Computed values

DFT-LDA gives L12 PtNi₃ (Pm3̄m) (+1% biaxial strain in the (110) plane) a DOS near EF (about ±0.2 eV) of 1.775 states/eV per atom, a mean carrier speed at the Fermi energy of 2.383 10⁵ m/s, a spin polarisation of the electronic states near the Fermi level of -48.79 %, a maximum local spin moment of 0.560 μB, a strain energy per atom of 3.152 meV atom⁻¹ and a mean in-plane stress (negative in compression) of 4.425 GPa.

revTPSS predicts that MgIrCuGa (F4̄3m) has a DOS near EF (about ±0.2 eV) of 0.371 states/eV per atom and a mean carrier speed at the Fermi energy of 7.896 10⁵ m/s.

DFT (PBEsol) gives Ca₃LaFe₄C₄ (I4mm) (-1.5% biaxial strain in the (100) plane, other dimensions held) a theoretical Eg of 0.00 eV.

DFT (r2SCAN) predicts that Mg4STeSe2 (Amm2) has an atomic volume of 27.1 Å³/atom.

DFT (r2SCAN) predicts that B19 TiAu (+1.5% biaxial strain in the (001) plane, other dimensions held) has a magnetic moment of 0.60 μ_B/atom.

MACE-MPA-0 (machine-learned potential) gives SrBiSbSnO₆ (R3) an atomic volume of 17.2 Å³/atom.

hybrid DFT (HSE06) gives Ga₅NP₄ (I4̄) (on the lattice of Al5NP4) a theoretical Eg of 2.39 eV.

BLYP predicts that CuAuSn (F-43m) has a DOS near EF (about ±0.2 eV) of 0.341 states/eV per atom and a mean carrier speed at the Fermi energy of 12.04 10⁵ m/s.

PET-OMAD-S (machine-learned potential) gives GaAl₂Sb₃ (Imm2) a compression modulus of 48 GPa.

DFT (r2SCAN) gives BaCu₂ (Cmmm) a DOS near EF (about ±0.4 eV) of 0.435 states/eV per atom and a largest normal-mode wavenumber at the simulation cell's Brillouin-zone center of 155.5 cm⁻¹.

DFT (PBEsol) predicts that cubic antiperovskite Ba₃SnO (remark: without LO-TO splitting) has an ω_max(Γ) of 165 cm⁻¹.

hybrid DFT (HSE06) gives CaLa₂Co₂ (P2/m) (remark: doubtful: this method may have relaxed the cell to another structure than the given one) a DOS near EF (about ±0.4 eV) of 0.575 states/eV per atom and a largest normal-mode wavenumber at the simulation cell's Brillouin-zone center of 253.9 cm⁻¹.

DFT (PBEsol) predicts that cubic double perovskite Sr₂MnTeO₆ (remark: not the ground state) has a lowest optical phonon frequency at Γ (imaginary shown as negative) of -143.9 cm⁻¹.

r2SCAN+rVV10 predicts that PdNi₃Si₄ (Amm2) (+2% biaxial strain in the (100) plane, other dimensions held) has a DOS near EF (about ±0.2 eV) of 0.271 states/eV per atom, a strain energy per atom of 12.02 meV atom⁻¹ and a mean in-plane stress (negative in compression) of 7.548 GPa.

hybrid DFT (HSE06) gives Cs2GeCl5Br (I4mm) (+1.6% uniaxial strain along [110]) an atomic volume of 33.3 Å³/atom.

rSCAN predicts that Ba₂MgTeO₆ (C2/m) (on the lattice of Sr2MgTeO6) has a theoretical Eg of 3.58 eV.